First-principles data

Task: estimate the r2SCAN+SOC result for SrMgCu2Zn2 [P-3m1].
Answer: formation energy -0.17 eV/atom

Task: estimate the SevenNet-l3i5 (machine-learned potential) result for Rb5CuO2Te [P4/mmm, tetragonal].
Answer: formation energy -1.06 eV/atom

Task: estimate the GGA-PBEsol result for KGaO2 [P63/mmc].
Answer: formation energy -1.77 eV/atom

Q: What does HSE give for CaAg2Se2 [P-3m1]?
A: The formation energy is -0.99 eV/atom.

Q: What does AM05 give for Ti3Ge4Si2 [C222]?
A: The formation energy is -0.57 eV/atom.

Q: What does PET-MAD-S 1.6 (machine-learned potential) give for Al3BP4 [R3m, rhombohedral]?
A: The formation energy is -0.47 eV/atom.

Q: What does PET-OMat-S (machine-learned potential) give for Li2MgBrCl3 [Amm2]?
A: The formation energy is -1.91 eV/atom.

Task: estimate the LDA result for TaWS4 [P-6m2, hexagonal] (remark: doubtful: it includes the strain energy of another functional's geometry).
Answer: formation energy -1.12 eV/atom

Task: estimate the GGA-PBEsol result for LiTaN2 [I-42d, tetragonal].
Answer: formation energy -1.09 eV/atom

Q: What does LDA give for Ti2Al [P6_3/mmc, hexagonal]?
A: The formation energy is -0.32 eV/atom.

Q: What does rev-vdW-DF2 give for Ca2HfZrSb4 [P2/m]?
A: The formation energy is -0.81 eV/atom.

Q: What does r²SCAN give for cesium pentafluoroaluminate [P4/mmm, tetragonal]?
A: The formation energy is -3.51 eV/atom.

Task: estimate the HSE result for TiNi2Al [P63/mmc] (remark: doubtful: it includes the strain energy of another functional's geometry).
Answer: formation energy -0.56 eV/atom

Task: estimate the MS0 result for lanthanum copper oxysulfide [P4/nmm, tetragonal].
Answer: formation energy -2.18 eV/atom

Q: What does GGA-PBEsol give for Rb4CdP2 [R-3m]?
A: The formation energy is -0.31 eV/atom.

Q: What does PET-OMat-S (machine-learned potential) give for NbMoRh2Al4 [P-4m2]?
A: The formation energy is -0.40 eV/atom.